## AgLu₂AsSe₂ [#119], in the AgIn₂AsSe₂ lattice
PET-OMAD-S (machine-learned potential) results
remark: without LO-TO splitting
ω_max(Γ): 208 cm^-1

## K₂MoOBr₅ [#107]
r²SCAN results
hole effective mass (harmonic mean over directions): 2.052 m₀
largest single-site spin moment (m_max): 0.481 Bohr magnetons

## Na₂HgSnSe₃S [#1]
SevenNet-0 (machine-learned potential) results
incompressibility: 25 GPa

## AcLuSe₃ [#63]
LDA results
calculated smallest valence-to-conduction band gap at the same k-point: 1.021 eV

## La₂OSe₂ [#72]
LDA results
ΔH_f: -2.64 eV/atom

## Sr₂CdO₃ [#139], pressure: 16 GPa
MACE-MPA-0 (machine-learned potential) results
V/N: 14.3 Å³ per atom

## SrLa₂Se₃ [#164]
PET-OMat-S (machine-learned potential) results
V/N: 29.3 Å³ per atom

## KYS2 [R-3m], +2% biaxial strain in the (11-20) plane
WC results
frequency of the lowest Γ-point optical mode (negative values denote imaginary frequencies): 95.00 cm^-1

## Y₃PtZn₂ [#164]
SOGGA11 results
V/N: 23.0 Å³ per atom

## Cs₄AuBr₂Cl [#10]
PBEsol results
remark: doubtful
average electron effective mass: 0.58 m₀

## Sr₂AuZn [#38]
PBEsol results
electronic DOS in a window of about ±0.2 eV centered on the Fermi energy: 0.606 states/eV per atom
average Fermi velocity: 4.303 10⁵ m/s
Voigt–Reuss–Hill shear modulus: 14.73 GPa
VRH Young's modulus: 38.62 GPa
Drude plasma energy ħω_p averaged over directions: 3.846 eV
product of resistivity and electron mean free path, averaged over directions: 19.43 10⁻¹⁶ Ω m²

## MgC₂ [#136], +1% biaxial strain in (001), no Poisson relaxation
M06-2X results
calculated smallest valence-to-conduction band gap at the same k-point: 6.797 eV